DFT results

compound & space group & case & functional & remark & result \\
\hline
In3Al4P4Sb3 & R3m, rhombohedral & - & PET-OMat-S (machine-learned potential) & - & elastic stiffness constant C44 17.35 GPa; VRH Poisson's ratio 0.322; Vickers hardness predicted by an empirical model 3.144 GPa; longitudinal wave velocity of the polycrystalline aggregate 4.356 km/s; polycrystalline shear wave velocity 2.231 km/s; ΘD (elastic) 248.9 K \\
Hf2TiCoV4Ge4 & Amm2, orthorhombic & at a pressure of 5 GPa & GGA-PBEsol & - & near-Fermi-level density of states (DOS, window half-width ≈ 0.4 eV) 0.725 states/eV per atom \\
ScZrNi4Ga2 & P-6m2 & - & GGA-PBEsol & - & near-Fermi-level density of states (DOS, window half-width ≈ 0.2 eV) 0.715 states/eV per atom; polycrystalline shear modulus in the Voigt-Reuss-Hill approximation 58.06 GPa; E_Hill 154.3 GPa; elastic stiffness constant C11 245.5 GPa; elastic stiffness constant C12 127.0 GPa; elastic stiffness constant C13 99.80 GPa \\
B2Al2NAs3 & C2, monoclinic & - & MS1 & - & electron effective mass 0.26 m0 \\
CaCu2In & Fm-3m & - & GGA-PBEsol & - & ΘD (elastic) 249.2 K \\
Fe9Ge & C2/m, monoclinic & at a pressure of 20 GPa & r²SCAN & - & net magnetization 2.20 μB per atom \\
LaGaOTe2 & Pca2_1, orthorhombic & - & r²SCAN+D3(BJ)-ATM & doubtful: it includes the strain energy of another functional's geometry & ΔEf -1.79 eV per atom \\
BaCdSn & P63mc & - & WC & without LO-TO splitting & top zone-centre optical mode 148 cm^-1 \\
NaO3 & P2_1, monoclinic & +0.5% strain applied along the [001] axis & r²SCAN & - & lattice parameter a 4.338 Å; b-axis lattice constant 4.073 Å; c 6.167 Å; ρ_calc 2.272 g/cm3; ⟨dNN⟩ 1.599 Å; shortest O–neighbor distance in the first coordination shell 1.340 Å \\
NiAu3 & P4/mmm, tetragonal & (001) biaxial strain, ε = -1.5% & EAM (force field) & without LO-TO splitting & top zone-centre optical mode 195 cm^-1 \\
BaAu2GeTe4 & I222, orthorhombic & - & M11 & - & computed direct gap Eg,dir 4.417 eV \\
Nb4Au & Fmmm, orthorhombic & - & GGA-PBEsol & - & near-Fermi-level density of states (DOS, window half-width ≈ 0.2 eV) 0.873 states/eV per atom; polycrystalline shear modulus in the Voigt-Reuss-Hill approximation 48.42 GPa; E_Hill 133.8 GPa; VRH Poisson's ratio 0.382; longitudinal wave velocity of the polycrystalline aggregate 4.813 km/s; polycrystalline shear wave velocity 2.107 km/s \\
MgCo2Al3 & P4/mmm & - & HSEsol & - & computed VBM–CBM gap 0.00 eV \\
Ti3NbB4 & Cm, monoclinic & - & r²SCAN & - & cell volume per atom 10.8 Å^3/atom \\
YAl2Ge2 & P-3m1 & - & GGA-PBEsol & - & near-Fermi-level density of states (DOS, window half-width ≈ 0.2 eV) 0.311 states/eV per atom; Drude ħω_p (rms average over x, y and z) 4.743 eV; ωp (basal plane) 5.651 eV; direction-averaged ρλ 17.77 10⁻¹⁶ Ω m²; in-plane ρλ product 12.77 10⁻¹⁶ Ω m² \\
NbMoPd & P4/nmm, tetragonal & (001) biaxial strain, ε = +1% & r²SCAN & - & lowest zone-center optical phonon frequency (negative if imaginary) 100.3 cm^-1 \\